1. clean Rh(111), surface Rh atom (bonded to 9 Rh, and to Ti and Br of the adsorbate; level with the adsorbate-free surface's top heavy atom; one of 4 alike) beside intact adsorbed TiBr4, θ = 1.01 nm⁻²: r2SCAN+rVV10 (remark: partly dissociated, with a bond stretched by over 18%) shortest Rh–Rh bond 2.64 Å, maximum Rh–Rh bond length 2.74 Å, substrate–adsorbate bond distance d(Rh–Ti) 2.18 Å, substrate–adsorbate bond distance d(Rh–Br) 3.01 Å